Simulation summary

1. tetragonal InPd7Ge2 (space group I4/mmm): r2SCAN elastic constant C11 210 GPa, elastic constant C12 145 GPa, elastic constant C13 124 GPa, elastic constant C33 219 GPa, elastic constant C44 47.3 GPa, elastic constant C66 76.0 GPa
2. trigonal FeCaTeO6 (space group P-31c): r2SCAN+U shifted to the HSE06 gap refractive index n (λ → ∞) 2.18, high-frequency dielectric constant 4.75, index of refraction n for 589 nm light 2.01, Δn(λ → ∞) 0.443, birefringence at 589 nm 1.816, energy at which direct absorption first reaches 1 per micrometre 1.75 eV
3. Au4In3Sn (space group I4/mmm): r2SCAN imaginary part of the interband dielectric function at 0.5 eV 69, imaginary part of the interband dielectric function at 0.75 eV 44, imaginary part of the interband dielectric function at 1 eV 24, imaginary part of the interband dielectric function at 1.25 eV 23, imaginary part of the interband dielectric function at 1.5 eV 29, imaginary part of the interband dielectric function at 2 eV 20
4. monoclinic VAgP2O7 (space group P2_1/c): HSE06 calculated electronic band gap 3.22 eV